Simulation summary

1. BiCdO2I (space group P21/m): r2SCAN+D4 density 7.17 g/cm³